DFT results

## CaNbPt (F-43m)
r²SCAN results
calculated bandgap: 0.00 eV

## CdPo (Fm-3m)
r2SCAN+rVV10 results
density: 8.94 g/cm3
signed distance to the hull of all other phases (positive above): 83 meV atom⁻¹
cohesive energy per atom: 2.11 eV/atom
total DOS at the Fermi energy: 0.53 per eV per atom
lab value: CdPo (sphalerite, F-43m): density 7.2 g/cm³

## Li2IrH2 (I4/mmm)
r²SCAN results
magnetization M: 0.00 μB/atom

## YCoC<sub>2</sub> (Amm2)
GGA-PBEsol results
minimum eigenvalue of the electron-phonon resistivity tensor ρ<sub>e</sub>-ph at 300 K: 40.65 micro-ohm cm
ρ<sub>max</sub>/ρ<sub>min</sub> over crystal directions: 1.49
resistivity of a square wire of width 8 nm at 300 K: 62.4 micro-ohm cm